Calculated properties

Task: estimate the ωB97X-D3(BJ) result for gaseous TiH(NHMe)3⁻ (doublet, anion of: hydridotris(methylamido)titanium).
Answer: maximum N–Ti–N valence angle 114 degrees

Q: What does ωB97X-D3(BJ) give for gaseous TiCp(NH2)3 (name: triamido(cyclopentadienyl)titanium)?
A: The maximum N–Ti–N valence angle is 113 degrees.